Computed values

Q: What does r²SCAN give for orthorhombic Li5ScO4 (Pbca) (temperature: 300)?
A: The 4ph scattering rate Γ_4ph normalised by the total rate for heat-carrying modes at 300 K (BTE with r2SCAN force constants) is 4.9 % and the phonon mean free path at 50% cumulative lattice thermal conductivity at 300 K (BTE, r2SCAN) is 21.0 nm.